Calculated properties

| Formula | Symmetry | Functional | Remark | ΔHf [eV/atom] |
|---|---|---|---|---|
| RuNiCu₂ | P4/mmm | WC | doubtful: it includes the strain energy of another functional's geometry | 0.32 |
| Sr₃Hf₂PbO₉ | P3̄m1 | SevenNet-0 (machine-learned potential) | - | -2.82 |
| Mo₂SeTe₃ | Imm2 | DFT-PBE | doubtful: it includes the strain energy of another functional's geometry | -0.31 |
| TiTaSi₄ | Pmma | DFT (LDA) | - | -0.51 |